Calculated properties

With transition-state theory on ωB97M-V//r2SCAN+rVV10 with a CCSD(T) cluster correction, we obtain for the etch step (*Si)2(*SiH)Si(OH) + HCl(g) → (*Si)(*SiH)SiCl(OH) + *SiH (HCl breaking the Si-Si back bond) on Si(100)-(2×1) with one OH and one H on each dimer, all OH on the same side of the dimer row (1.18 nm² surface cell) (remark: r2SCAN+rVV10 missed its lab check on barriers; a lower path may exist) a log10 of the reaction rate per free site (s⁻¹) from the gas at 1 Torr and 25 °C of -30.5, a log10 of the reaction rate per free site (s⁻¹) from the gas at 1 Torr and 250 °C of -16.1, a log10 of the reaction rate per free site (s⁻¹) from the gas at 1 Torr and 600 °C of -8.4, a base-10 logarithm of the forward rate constant in s⁻¹ at 25 °C, with the adsorbed state as the initial state of -27.3, a base-10 logarithm of the forward rate constant in s⁻¹ at 250 °C, with the adsorbed state as the initial state of -10.0 and a base-10 logarithm of the forward rate constant in s⁻¹ at 600 °C, with the adsorbed state as the initial state of -0.7.